Task: estimate the vdW-DF3-opt1 result for In2HfSiO7 in Cm (remark: doubtful: the cell and its end members may not have kept one structure).
Answer: energy of mixing from In2Hf2O7 and In2Si2O7 in the C2/m structure 0.583 meV/atom